Computed values

Crystal & System & Theory & Remark & Ea,app (from the gas-phase reactant) [eV] \\
\hline
elementary step Mo(acac)3* → Mo(acac)2* + acac* on Mo(110) with 3.4 C₂H₅ nm⁻² preadsorbed & 1.75 nm² cell, acac: acetylacetonate & RPBE//rev-vdW-DF2 & the top lies below the separated reactants or products & 1.78 \\
reaction SiH(CH3)3* → SiH(CH3)2* + CH3* on Ru(0001) precovered with 3.1 Me-amd per nm² & 1.59 nm² cell, Me-amd: N,N'-dimethylacetamidinate & RPBE//rev-vdW-DF2 & the barrier may be too high, as the path starts above the reactants' lowest state; the barrier may be too low, as DFT didn't follow the whole path & 3.80 \\